Calculated properties

formula; symmetry; method; result
Ni3CuZn4; No. 139; r²SCAN; "minimum over directions of the r2SCAN phonon-limited resistivity ρ at 300 K 3.29 μΩ cm; ρ_max/ρ_min over crystal directions in r2SCAN 2.14; Ziman resistivity ρe-ph at T = 77 K (r²SCAN) 0.77 μΩ cm; r2SCAN relative temperature coefficient of the electron-phonon resistivity, d(ln ρ)/dT, at 300 K 0.363 % per K; electron mean free time in the Drude model at 300 K 24.7 fs; r2SCAN plasma frequency 6.23 eV"
SrPt3Si; No. 99; r²SCAN; "minimum over directions of the r2SCAN phonon-limited resistivity ρ at 300 K 8.04 μΩ cm; ρ_max/ρ_min over crystal directions in r2SCAN 1.30; Ziman resistivity ρe-ph at T = 77 K (r²SCAN) 1.77 μΩ cm; r2SCAN relative temperature coefficient of the electron-phonon resistivity, d(ln ρ)/dT, at 300 K 0.361 % per K; τ_Drude (300 K, r2SCAN) 32.9 fs; r2SCAN plasma frequency 3.95 eV"
Ni3PdZn4; No. 139; r²SCAN; "minimum over directions of the r2SCAN phonon-limited resistivity ρ at 300 K 2.81 μΩ cm; ρ_max/ρ_min over crystal directions in r2SCAN 1.99; Ziman resistivity ρe-ph at T = 77 K (r²SCAN) 0.70 μΩ cm; r2SCAN relative temperature coefficient of the electron-phonon resistivity, d(ln ρ)/dT, at 300 K 0.357 % per K; electron mean free time in the Drude model at 300 K 28.4 fs; r2SCAN plasma frequency 6.41 eV"
LiPd2Cu2; No. 139; r²SCAN; "minimum over directions of the r2SCAN phonon-limited resistivity ρ at 300 K 3.15 μΩ cm; ρ_max/ρ_min over crystal directions in r2SCAN 1.17; Ziman resistivity ρe-ph at T = 77 K (r²SCAN) 0.58 μΩ cm; r2SCAN relative temperature coefficient of the electron-phonon resistivity, d(ln ρ)/dT, at 300 K 0.364 % per K; τ_Drude (300 K, r2SCAN) 38.0 fs; r2SCAN plasma frequency 6.24 eV"
Dy3Ga2Sn3; No. 189; r²SCAN; "minimum over directions of the r2SCAN phonon-limited resistivity ρ at 300 K 25.76 μΩ cm; ρ_max/ρ_min over crystal directions in r2SCAN 1.05; Ziman resistivity ρe-ph at T = 77 K (r²SCAN) 5.06 μΩ cm; r2SCAN relative temperature coefficient of the electron-phonon resistivity, d(ln ρ)/dT, at 300 K 0.350 % per K; τ_Drude (300 K, r2SCAN) 12.5 fs; r2SCAN plasma frequency 3.83 eV"
Li8Hg2Sn; No. 166; r²SCAN; "minimum over directions of the r2SCAN phonon-limited resistivity ρ at 300 K 26.62 μΩ cm; phonon-limited mass resistivity at 300 K 149.6 μΩ cm g/cm³"
CaPt2AuB; No. 107; r²SCAN; minimum over directions of the r2SCAN phonon-limited resistivity ρ at 300 K 25.79 μΩ cm
Sc6ZrN7; No. 139; r²SCAN; "minimum over directions of the r2SCAN phonon-limited resistivity ρ at 300 K 17.32 μΩ cm; ρ_max/ρ_min over crystal directions in r2SCAN 1.80; Ziman resistivity ρe-ph at T = 77 K (r²SCAN) 0.81 μΩ cm; temperature coefficient of the phonon-limited resistivity at 300 K 0.510 % per K; τ_Drude (300 K, r2SCAN) 19.3 fs; r2SCAN plasma frequency 3.53 eV"
HfZrC2; No. 166; r²SCAN; "minimum over directions of the r2SCAN phonon-limited resistivity ρ at 300 K 15.37 μΩ cm; ρ_max/ρ_min over crystal directions in r2SCAN 1.01; Ziman resistivity ρe-ph at T = 77 K (r²SCAN) 0.95 μΩ cm; temperature coefficient of the phonon-limited resistivity at 300 K 0.507 % per K; τ_Drude (300 K, r2SCAN) 26.6 fs; r2SCAN plasma frequency 3.45 eV"
ErNiZnSi2; No. 119; r²SCAN; "minimum over directions of the r2SCAN phonon-limited resistivity ρ at 300 K 10.83 μΩ cm; ρ_max/ρ_min over crystal directions in r2SCAN 1.24; Ziman resistivity ρe-ph at T = 77 K (r²SCAN) 1.65 μΩ cm; r2SCAN relative temperature coefficient of the electron-phonon resistivity, d(ln ρ)/dT, at 300 K 0.381 % per K; τ_Drude (300 K, r2SCAN) 22.3 fs; r2SCAN plasma frequency 4.35 eV"
Ti2NbB6; No. 191; r²SCAN; minimum over directions of the r2SCAN phonon-limited resistivity ρ at 300 K 6.70 μΩ cm
Li3PtGe2; No. 141; r²SCAN; "minimum over directions of the r2SCAN phonon-limited resistivity ρ at 300 K 21.86 μΩ cm; ρ_max/ρ_min over crystal directions in r2SCAN 1.76; Ziman resistivity ρe-ph at T = 77 K (r²SCAN) 4.34 μΩ cm; r2SCAN relative temperature coefficient of the electron-phonon resistivity, d(ln ρ)/dT, at 300 K 0.366 % per K; τ_Drude (300 K, r2SCAN) 9.2 fs; r2SCAN plasma frequency 4.55 eV"
Zr6C5N; No. 12; r²SCAN; minimum over directions of the r2SCAN phonon-limited resistivity ρ at 300 K 15.65 μΩ cm
Ta2V3Al; P63/mmc; r²SCAN; "minimum over directions of the r2SCAN phonon-limited resistivity ρ at 300 K 103.18 μΩ cm; ρ_max/ρ_min over crystal directions in r2SCAN 1.22; Ziman resistivity ρe-ph at T = 77 K (r²SCAN) 19.18 μΩ cm; r2SCAN relative temperature coefficient of the electron-phonon resistivity, d(ln ρ)/dT, at 300 K 0.361 % per K; τ_Drude (300 K, r2SCAN) 3.3 fs; r2SCAN plasma frequency 3.55 eV"
SrCo2Ga3Al6; No. 191; r²SCAN; "minimum over directions of the r2SCAN phonon-limited resistivity ρ at 300 K 9.01 μΩ cm; ρ_max/ρ_min over crystal directions in r2SCAN 2.09; Ziman resistivity ρe-ph at T = 77 K (r²SCAN) 1.77 μΩ cm; r2SCAN relative temperature coefficient of the electron-phonon resistivity, d(ln ρ)/dT, at 300 K 0.383 % per K; τ_Drude (300 K, r2SCAN) 29.7 fs; r2SCAN plasma frequency 3.46 eV"
LuNi2CuZn2; No. 65; r²SCAN; "minimum over directions of the r2SCAN phonon-limited resistivity ρ at 300 K 6.88 μΩ cm; ρ_max/ρ_min over crystal directions in r2SCAN 1.96; Ziman resistivity ρe-ph at T = 77 K (r²SCAN) 1.71 μΩ cm; r2SCAN relative temperature coefficient of the electron-phonon resistivity, d(ln ρ)/dT, at 300 K 0.356 % per K; τ_Drude (300 K, r2SCAN) 15.3 fs; r2SCAN plasma frequency 5.66 eV"